Simulation summary

Calculations on the 96 O atoms in a-InGaZnO4 at a low density of 5.24 g/cm³ (defect-free, quenched sample 8) with r2SCAN meta-GGA (remark: such values missed their lab check; a learned potential made the glass) yield an avg. ¹⁷O QCC magnitude (C_Q, all sites) of 4.10 MHz, a site-averaged magnitude of the ¹⁷O NMR quadrupolar coupling C_Q (68 sites with 3 metal atoms in the first coordination shell) of 4.86 MHz and a site-averaged magnitude of the ¹⁷O NMR quadrupolar coupling C_Q (28 sites with 4 metal atoms in the first coordination shell) of 2.25 MHz.